Within r2SCAN+rVV10, Sc2Ge2Te5 (No. 164) is found to have a computed direct gap Eg,dir of 0.774 eV.
Within PBEsol+D3, CdZnSeTe (No. 6) ((001)-plane biaxial strain: +1%) is found to have an electron effective mass m* of 0.07 m₀.
bcc W ((001)-plane biaxial strain: +2%) was studied in DFT-PBEsol, where its D_calc equals 18.96 g/cm^3, its average nearest-neighbor distance equals 2.756 Å, its distance from tungsten to the closest atom in its first coordination shell equals 2.756 Å, its d_max from W to its first coordination shell equals 2.756 Å and its out-of-plane strain normal to (001) equals -1.579 %. Experiment gives unstrained W (bcc, Im-3m) a density of 19.4 g/cm³ (293 K).
ilmenite-type ZnSiO3 (No. 148) was studied in DFT-PBEsol, where its second-order elastic constant C33 equals 307.1 GPa and its second-order elastic constant C44 equals 26.09 GPa.